DFT results

aqueous species WOF₅(OH)²⁻, singlet complex with a pentagonal-bipyramidal structure / B3LYP-D4/C-PCM with no outer waters / O–H bond length for the most positively charged H: 0.969 Å / zero-point vibrational energy: 71.5 kJ/mol / number of atoms coordinated to W: 7
biaxially strained Cl-covered Si(001)-(2×1), ε = +3.0%, reaction SiCl2(g) + Cl* → SiCl3* (insertion in a surface bond) at a surface Si atom, 2.51 nm² slab cell / transition-state theory on ωB97M-V//r²SCAN+rVV10 with a CCSD(T) cluster correction (remark: not checked against measurements) / log10 r (r in s⁻¹ per free site), from the gas phase at 1 Torr and 400 °C: -0.9 / log10 r (r in s⁻¹ per free site), from the gas phase at 1 Torr and 600 °C: -0.4 / log10 r (r in s⁻¹ per free site), from the gas phase at 1 Torr and 800 °C: 0.0 / log10 r (r in s⁻¹ per free site), from the gas phase at 1 Torr and 1000 °C: 0.3 / log10(k/s⁻¹) from the adsorbed state at 400 °C: 8.0 / log10(k/s⁻¹) from the adsorbed state at 600 °C: 8.8
amorphous Al₂O₃ surface with an OH density of 7.2 nm⁻², reaction O-H* + SiH4 → O-SiH3* + H2, lateral cell area: 1.11 nm² / r²SCAN+rVV10 (remark: this method missed its lab check on barriers; a higher saddle may lie on the way; an unconfirmed saddle; one patch of a glass that a learned potential made; other bonds change too; the slab has a lower form) / energy of the transition state with respect to the separated reactants: 0.34 eV
hexagonal La2O3 (space group P-3m1), vacancy of O, on the O site with 6 La neighbours at a mean 2.73 Å, net spin 1 μB at charge +1 and 0 μB at charge 0 / HSE06 / trap level E_t − E_v (1+/0): 4.13 eV / trap depth E_c − E_t (1+/0): 1.11 eV
In₃AlAs₄ (space group P-43m), Ru_{In} defect, atomically ordered alloy / r²SCAN+rVV10 with HSE06 band edges + a polaron self-interaction correction / zero-phonon line for hole capture in charge state 0: 0.71 eV / Franck–Condon relaxation energy on hole trapping by the 0 charge state: 0.15 eV / average phonon energy for hole capture in charge state 0: 20 meV / lower bound on the Huang–Rhys factor S for hole capture in charge state 0: 7.5 / classical barrier ΔE_b for non-radiative hole capture in the 0 charge state: 0.51 eV / photoluminescence linewidth at room temperature for recombination of a valence-band hole with the defect in charge state 0: 0.21 eV
C₂H₂(ads) on NiAl(110) with Al/Ni termination / RPBE//rev-vdW-DF2 (remark: the same calculation in rev-vdW-DF2 missed its lab check) / adsorption energy ΔE_ads (exothermic negative): -1.46 eV / reaction energy of formation from gaseous CH₄ and gaseous H₂: 3.07 eV
Ag (space group Fm-3m), Hᵢ defect, alternative low-energy site, H coordinated by 4 Ag, 1.78 Å from the nearest ideal Ag position / r2SCAN (remark: not checked against measurements) / E − E_ref (no ZPE, ref. = most stable site in r2SCAN, with H adjacent to 6 Ag): 0.06 eV
Mg segregated at the Σ5 (210)[001] symmetric tilt grain boundary in fcc Ir, 0.83 nm² per solute atom / r2SCAN (remark: not checked against measurements; the fracture surfaces are metastable) / solute energy at the most stable free-surface site on either side of the fracture, relative to substitutional solution in bulk Ir (negative = segregates): -1.71 eV
wurtzite Al₀.₆₇Sc₀.₃₃N(0001) capacitor with short-circuited Pt(111) electrodes, 8 cation planes thick, ordered alloy with zigzag chains of the rarer cation, fcc Pt strained to fit the film, abrupt single-domain model, with 1/3 N removed and 1/3 O added for each outermost cation at its top interface, polarized toward the top interface / r²SCAN+rVV10 (remark: not checked against measurements) / change in electron barrier height at the top interface relative to the stoichiometric interface: -0.75 eV
cubic diamond (C), Cu_{C} defect / DD-RSH-CAM / nearest-neighbour distance d_NN of Cu (neighbour: C), charge +2: 1.80 Å / distance of the Cu atom from the lattice site, charge +2: 0.06 Å / nearest-neighbour distance d_NN of Cu (neighbour: C), charge +1: 1.80 Å / distance of the Cu atom from the lattice site, charge +1: 0.05 Å / nearest-neighbour distance d_NN of Cu (neighbour: C), charge 0: 1.79 Å / distance of the Cu atom from the lattice site, charge 0: 0.00 Å
a free-standing (100) film of 12 cation layers cut from antipolar orthorhombic (Pbca) Hf0.5Zr0.5O2, indexed on a 10.0 × 5.2 × 5.1 Å cell, Hf and Zr in alternate planes, bare / one-shot HSE06 on r²SCAN+rVV10 orbitals and geometries (remark: not checked against measurements; the k-mesh can miss a band edge) / EA (bulk band edge, mean of both faces): 2.84 eV
Cu2O(100) with 5.6 bridging OH per nm² (a model of copper's native oxide), reaction Ru(EtCp)2 → C14H17Ru* + H* (by C-H scission, and then H2O leaves to the gas; Ru(EtCp)2 = bis(ethylcyclopentadienyl)ruthenium) at a full inhibitor layer of bis(dimethylamino)dimethylsilane (bound by SiMe2(NMe2)2 + H* → SiC4H12N* + C2H7N; 1.4 per nm²), 1.43 nm² cell, gas at 10 Pa / transition-state theory on rev-vdW-DF2//r²SCAN+rVV10 (remark: not checked against measurements; with estimated vibrations) / log10 of net reaction events per site per second at 150 °C, disregarding competing reactions: -12.4 / log10 of net reaction events per site per second at 250 °C, disregarding competing reactions: -10.0 / log10 of net reaction events per site per second at 350 °C, disregarding competing reactions: -8.6
α-cristobalite SiO₂(101) slab with single (Q3) silanols at a coverage of 4.9 nm⁻², N atom (in a molecule with no bond to the surface; bonded to 3 C; accepting an H bond from O) of intact adsorbed NMe3, adsorbed at an areal density of 0.61/nm² / r²SCAN on r²SCAN+rVV10 geometries / ground-state Bader charge of N: -1.15 e / Bader charge on N in the core-hole state, including the charge of the hole: -1.15 e / adsorbate's uptake of Bader electrons in response to core ionisation (overstates the charge transfer): 0.11
ScAl₇N₈ (space group Cm), Fe_{Al} defect, ordered compound, not a random alloy, Wyckoff site 2a, 4 × N at d_avg = 1.91 Å / DD-RSH-CAM (remark: a charge may not be stable; this method missed its lab check) / q_max (stable charge states): 2 e
hydroxylated monoclinic HfO₂(-111) surface with terminal and bridging OH densities of 2.3 and 2.3 nm⁻², respectively, reaction O-H* + Ir(acac)3 → O-Ir(acac)2* + Hacac (first ligand exchange), 1.31 nm² slab cell / HSE06-D3(BJ)//r²SCAN+rVV10 (remark: r2SCAN+rVV10 missed its lab check on barriers; a structure isn't fully relaxed; crowded by its periodic images) / E_TS − E(separated reactants): 0.16 eV
Ag at the Σ11 (332)[1-10] symmetric tilt grain boundary in bcc Mo, substituting on the most open Mo site, one solute atom per 0.93 nm² / r2SCAN (remark: this method missed its lab check) / segregation energy from substitutional solution in bulk molybdenum (negative when the solute is bound): -0.81 eV
CH₃C(CH₂)OH(ads) on Ru(10-11) / detailed balance with unit sticking on optB88-vdW//rev-vdW-DF2 (remark: the same calculation in rev-vdW-DF2 missed its lab check on binding energies) / log10 of the rate constant for desorption in s⁻¹ at 200 °C: 0.6 / log10 of the rate constant for desorption in s⁻¹ at 300 °C: 3.7 / log10 of the rate constant for desorption in s⁻¹ at 400 °C: 5.8
In–As bond cleavage in In(OH)₂(H₂O)-AsH₂ (a cluster model of InAs) by HF in aqueous solution, 3 additional explicit waters, etchant concentration 1 mol/L, via initial coordination of the entering group to the metal / ωB97M-V/SMD//B3LYP-D4 (remark: this method missed its lab check; no saddle was found, so a constrained structure stands in for it; includes the metal's uptake of water; the metal may hold too few waters) / electronic energy ΔE of the first TS (formation of the indium-fluorine bond) with the isolated reactants as zero: -43.8 kJ/mol
bare Ta(110), ordered monolayer of the carboxylic acid C19H38O2 (R-COOH → RCOO* + ½ H2, R = octadecyl) / rev-vdW-DF2 (remark: not checked against measurements; a small difference, which magnifies errors; at one density or more, a carboxylate has bent over, and binds through its carbon too) / differential reaction energy per molecule from 3.72 to 4.35 molecules/nm² (negative = favorable): -7.6 eV / differential reaction energy per molecule from 4.35 to 5.21 molecules/nm² (negative = favorable): -2.3 eV
reaction Cu(hfac)(vtms)* → Cu(vtms)* + hfac* on Cu(111), hfac: hexafluoroacetylacetonate, vtms: vinyltrimethylsilane, SiC5H12 / harmonic transition-state theory on optB88-vdW//rev-vdW-DF2 (remark: the same calculation in rev-vdW-DF2 missed its lab check on barriers) / decadic logarithm of the forward rate coefficient in s⁻¹ at 200 °C: 9.4 / decadic logarithm of the forward rate coefficient in s⁻¹ at 300 °C: 10.3 / decadic logarithm of the forward rate coefficient in s⁻¹ at 400 °C: 10.9 / log10 of the reaction probability per gas-surface collision at 300 °C: 0.0
amorphous indium zinc oxide with an atomic In:Zn ratio of 1:3, O atom (bonded to 1 In and 3 Zn; 3.69 Å from the defect) at interstitial H (charge +1; as a hydroxyl; nearest metals Zn at 2.4 Å, Zn at 2.4 Å, Zn at 2.4 Å, In at 2.5 Å and In at 2.7 Å) / LAK on r²SCAN geometries (remark: such values missed their lab check; a learned potential made the glass) / C_Q(¹⁷O): 3.30 MHz
niobium atom replacing zirconium in a free-standing 1T-ZrS₂ monolayer / r²SCAN+rVV10 (remark: a lower bound, as the guest's own compounds aren't counted; not checked against measurements) / defect formation energy in the neutral charge state, Zr-rich limit, bulk bcc Nb as the Nb reservoir: 2.40 eV / defect formation energy in the neutral charge state, S-rich limit, bulk bcc Nb as the Nb reservoir: -2.79 eV
B in place of one Ta atom 4.0 Å below the Al-terminated Al3Ta(110) surface, B relaxes off the site / RPBE on rescaled rev-vdW-DF2 geometries (remark: the same calculation in rev-vdW-DF2 missed its lab check on pure metals) / reaction energy of B-for-Ta substitution by BH₃ gas, with 3/2 H₂(g) and solid Ta as by-products: 2.30 eV
AlN (space group P63mc), threading edge (a-type) dislocation, Burgers vector 1/3⟨11-20⟩, line along [0001], glide plane (1-100), core structure: 4 ring, dipole array with cores 18 Å apart / r2SCAN (remark: this method missed its lab check; depends a little on where the elastic correction puts the line; microscopy shows another core structure; its two lowest structures tie in other cells; the structures' cores lie at unlike spacings) / core energy relative to the lowest-energy core structure in r2SCAN: 0.042 eV/Å
splitting of CC(O)CHC(C)O* into CHC(C)O* and CCO* on the (211) face of rhodium with preadsorbed oxygen at 5.6 × 10¹⁴ cm⁻², simulation cell of 1.07 nm² in the surface plane / RPBE//rev-vdW-DF2 (remark: not checked against measurements; the layer rearranges into a higher form than its reference, and a lower one may exist; the search may have missed a lower arrangement of the layer) / Δ_rE for separately adsorbed species: -0.38 eV
amorphous multicomponent oxide with In, Ga and Zn cations in a mole ratio of 3:2:1, 36 In atoms, defect-free quenched configuration #2 / r²SCAN with semicore states (remark: such values missed their lab check, which had only other elements; a learned potential made the glass) / mean absolute C_Q(¹¹⁵In) (all sites): 231 MHz / mean indium-115 quadrupolar coupling magnitude C_Q for the 16 atoms with 5 oxygen nearest neighbours: 231 MHz / mean indium-115 quadrupolar coupling magnitude C_Q for the 18 atoms with 6 oxygen nearest neighbours: 222 MHz
Be-alloyed rock-salt MgO containing 4 Be in place of Mg per 16 formula units, one quasi-random cell, (111) film clamped to the lattice of TiN, space group P1, pseudocubic axes a ≤ b ≤ c / r²SCAN+rVV10 (remark: not checked against measurements; for one orientation of the dopants) / lattice constant a: 4.181 Å / b: 4.193 Å / unit-cell edge length c: 4.215 Å / V_cell/Z: 18.44 Å3 / max(abs(α − 90°), abs(β − 90°), abs(γ − 90°)): 2.4 °
InGaZnO₄ (amorphous, low density, 5.24 g/cm³), O atom (bonded to 2 In and 1 Ga; 3.74 Å from the defect) at interstitial H (charge -1; as a hydroxyl; nearest metals In at 2.4 Å, In at 2.5 Å, Zn at 2.6 Å, Zn at 2.8 Å and Ga at 3.1 Å) / r2SCAN (remark: not checked against measurements; a learned potential made the glass; metals trap two of the electrons, and in HSE06 such forms are almost never as stable as charge +1; includes a lasting rearrangement of the glass; without the cell's charged background, about 0.2 eV higher per unit of positive charge; with the core hole its sign may differ) / O 1s binding energy shift without final-state effects, relative to the O average in the defect-free film: 0.11 eV / O 1s binding energy shift in the initial-state approximation, relative to the same atom without the defect: -0.35 eV
first intermediate in the aqueous cleavage of the Si-N bond of Si(NH2)3-N(CH3)SiH3 (a cluster model of SiCN) by water (helped by H3PO4), 3 further explicit waters, etchant at 1 mol/L, associative path; at this point: adduct / ωB97M-V/SMD//B3LYP-D4 / Si–N(leaving group) Wiberg bond index: 0.68 / q_IAO(central Si): 1.69 e / q_IAO(leaving N): -1.01 e / WBI(Si–O, new bond): 0.49
the gas-phase reaction TiCl3(iPr-amd) → TiCl3 + iPr-amd, iPr-amd: N,N'-diisopropylacetamidinato / a collision-limit estimate on PBE0-D3(BJ) (remark: not checked against measurements) / log₁₀ of the upper-bound high-pressure-limit rate coefficient in s⁻¹ at 200 °C: -16.8 / log₁₀ of the upper-bound high-pressure-limit rate coefficient in s⁻¹ at 300 °C: -10.3 / log₁₀ of the upper-bound high-pressure-limit rate coefficient in s⁻¹ at 400 °C: -5.8
gaseous GaMe2(OEt), name: ethoxodimethylgallium / PBE0-D3(BJ)//ωB97X-D3(BJ) (remark: not checked against measurements; the ion is at best metastable) / adiabatic electron affinity E_ea: 0.05 eV / vertical electron detachment energy of the anion: 0.97 eV
P42/mnm SnO₂ with [H_O] = 1.1×10²¹ cm⁻³ (2.08% of O sites), periodically doped with neutral impurities, r2SCAN cell parameters from before doping, excluding SOC / r2SCAN (remark: not checked against measurements) / electron–dopant scattering potential (rms matrix element × cell volume) for states 0.65 Å⁻¹ apart and 1.50 eV from the band edge: 200 eV Å³